compound & case & functional & remark & result \\
\hline
(-111)-oriented β-ZrF4 surface & ligand transfer F* + Si(CH3)4 → CH3* + SiF(CH3)3, which hands CH3 to a top Zr atom (originally bonded to 6 F), 1.80 nm² cell & transition-state theory on ωB97M-V//r2SCAN+rVV10 & r2SCAN+rVV10 missed its lab check on barriers & log10 of the rate constant (s⁻¹) from the adsorbed state at 150 °C -10.9; log10 of the rate constant (s⁻¹) from the adsorbed state at 250 °C -6.6; log10 of the rate constant (s⁻¹) from the adsorbed state at 350 °C -3.7 \\
amorphous Si3N4 & one Ar atom & r2SCAN+rVV10 & not checked against measurements; a learned potential made the glass & solution energy E_sol at the lowest-energy site (gas-phase reference, negative = bound, median over 5 simulation cells) 1.12 eV; dissolution energy at the most favorable site including zero-point energy (referenced to the free gas, negative for binding, median across 5 cells) 1.16 eV \\
hydrolytic cleavage of the silicon–oxygen bond of the SiO2 model compound Si(OH)2F-OSiH3 facilitated by aqueous H2SO4 & 3 further explicit waters, etchant at 1 mol/L, its parts already together, associative path & LC-ωPBE-D3(BJ)/SMD//B3LYP-D4 & this method missed its lab check & Gibbs free energy of the reactant complex relative to the separated reactants at 25 °C 21.4 kJ mol⁻¹; Gibbs free energy of the first transition state (Si-O bond formation) relative to the separated reactants at 25 °C 56.5 kJ mol⁻¹; ΔG(INT1, adduct) at 25 °C relative to separated reactants 40.3 kJ mol⁻¹; Gibbs energy ΔG of transition state 2 (transfer of hydrogen) relative to the infinitely separated reactants at 25 °C 60.2 kJ mol⁻¹; ΔG(IM2) relative to isolated reactants (adduct, T = 25 °C) 57.5 kJ mol⁻¹; ΔG(separated reactants → adduct IM3) at 25 °C 59.6 kJ mol⁻¹ \\
the reactant complex of the gas-phase protolysis MoH2Cp2 + CH3OH → MoH(CH3O)Cp2 + H2 & singlet & PW6B95-D3(BJ)//ωB97X-D3(BJ) & not checked against measurements & enthalpy minus the summed enthalpies of the isolated reactants, all at 298 K -27.1 kJ mol⁻¹ \\